DFT results

| Formula | Space group | System | Theory | Remark | Result |
|---|---|---|---|---|---|
| MnPS3 | C2/m | - | rev-vdW-DF2 | not the ground state | atomic volume 20.1 A^3/atom |
| ordered Ta$_{0.5}$Nb$_{0.5}$P | Pmm2 | - | PBE | - | D(E) averaged from about 0.2 eV below to about 0.2 eV above E$_F$ 0.187 states/eV per atom; mean Fermi speed 3.371 10⁵ m/s |
| Cu4InAu3Sn4 | P4mm | +1.6% biaxial strain in the (001) plane | PBE | - | atomic volume 19.9 A^3/atom |
| Co1 Cu1 Te4 | P2$_1$/c | (001) biaxial strain, ε = -1.5% | LDA | - | D(E) averaged from about 0.4 eV below to about 0.4 eV above E$_F$ 0.419 states/eV per atom; E$_{strain}$ 6.164 meV atom⁻¹; average in-plane stress (σ$_{xx}$ + σ$_{yy}$)/2 (tensile > 0) -3.199 GPa |
| Pt1 Si1 Ti1 | F$\bar{4}$3m | at 16 gigapascals | PBE | - | atomic volume 15.8 A^3/atom |
| Al1 As1 P1 Tl1 | P3m1 | - | r2SCAN | - | lowest zone-center optical phonon frequency (negative if imaginary) 54.84 cm^-1 |
| ZnSiO3 | Cm | - | PBE | doubtful | directionally averaged hole effective mass (harmonic mean) 1.446 m_e |
| As1 Ga3 Sb2 | I$\bar{4}$m2 | uniaxial strain ε = +2.4% along [001] | r2SCAN | - | E$_{strain}$ 3.277 meV atom⁻¹; uniaxial normal stress (compression negative) 1.706 GPa |